Calculated properties

crystal & space group & system & functional & remark & substitution energy [eV] \\
\hline
Ni2HfSi2 & I4/mmm, No. 139 & calcium dopant on a hafnium site, 1/5 substitution & SevenNet-l3i5 (machine-learned potential) & - & 0.5 \\
ZnAg2SiO4 & Pc, No. 7 & selenium dopant on a zinc site, 1/4 substitution & DFT (PBEsol) & - & 3.3 \\
Ga2CuAu4Sr & R-3m, No. 166 & silver dopant on a copper site, 1/4 substitution & DFT (PBEsol) & - & 0.3 \\
RbH2OF & Pnma, No. 62 & chlorine dopant on a fluorine site, 1/8 substitution & SevenNet-0 (machine-learned potential) & - & 1.7 \\
strontium orthogermanate (Sr2GeO4) & P21/c, No. 14 & hydrogen dopant on an oxygen site (site 3 of 4), 1/16 substitution & DFT (r2SCAN) & - & 5.1 \\
ZnCu6O8 & Fm-3m, No. 225 & manganese dopant on a zinc site, 1/4 substitution & DFT (r2SCAN) & doubtful: the cells may be in different spin or electronic states, so their differences needn't come from the stated change & -1.9 \\
Sc2C & P-3m1 & Au substituting for Sc, 1 in 18 & DFT (r2SCAN) & - & 1.2 \\
Pt2Si3 & P63/mmc, No. 194 & rhenium dopant on a silicon site (4-fold site), 1/18 substitution & DFT (PBEsol) & - & 3.1 \\
SnRh6Mo & P4/mmm, No. 123 & bismuth dopant on a tin site, 1/4 substitution & DFT (PBEsol) & - & 1.3 \\
Al9Ni2 & P21/c, No. 14 & mercury dopant on an aluminum site (site 5 of 5), 1/36 substitution & DFT (r2SCAN) & - & 0.9 \\
TiNb2Sb & P42/mmc & Sn substituting for Sb, 1 in 8 & DFT (r2SCAN) & - & 0.5 \\
Ag2BiSbSe4 & Imma & I substituting for Se (next to 3 Ag, 1 Bi and 2 Sb), 1 in 16 & PET-OMat-S (machine-learned potential) & - & 0.4 \\
W3Se2Te4 & P-6m2, No. 187 & bromine dopant on a selenium site, 1/8 substitution & MACE-MPA-0 (machine-learned potential) & doubtful: it includes the strain energy of another functional's geometry & 0.7 \\
V2WTaS8 & P-6m2, No. 187 & chlorine dopant on a sulfur site (site 4 of 4), 1/24 substitution & SevenNet-l3i5 (machine-learned potential) & doubtful: it includes the strain energy of another functional's geometry & 0.5 \\
W2MoReS8 & Imm2 & Bi substituting for W, 1 in 4 & MACE-MPA-0 (machine-learned potential) & doubtful: it includes the strain energy of another functional's geometry & 6.2 \\
ordered Cd0.5Zn0.5S0.75Se0.25 & Amm2, No. 38 & indium dopant on a zinc site, 1/8 substitution & DFT (r2SCAN) & - & 1.4 \\